We ran r2SCAN on Al2Ru3Ge (P-3m1) and found that its bulk modulus is 232 GPa.
We ran the study of doping limits (r2SCAN, against HSE06's band edges) on 10H-SiC (P3m1) and found that its n-type doping limit (E_CBM − EF) is -1.47 eV.